Simulation summary

With transition-state theory on ωB97M-V//r²SCAN+rVV10, we obtain for the reaction O-H* + Mo(NtBu)2(NMe2)2 → O-Mo(NtBu)(NHtBu)(NMe2)2* (Mo(NtBu)2(NMe2)2 = bis(tert-butylimido)bis(dimethylamido)molybdenum) on amorphous SiO$_{2}$ with a methylated surface, used as a model of SiOCH, having 2.8 Si-CH$_{3}$ and 1.4 OH per square nanometer (at a gas pressure of 10 Pa, in a 1.45 nm² simulation cell) (remark: r2SCAN+rVV10 missed its lab check on sticking probabilities; one patch of a glass that a learned potential made; the slab may have a lower form; with estimated vibrations) a log10(k/s⁻¹) from the adsorbed state at 250 °C of 7.5.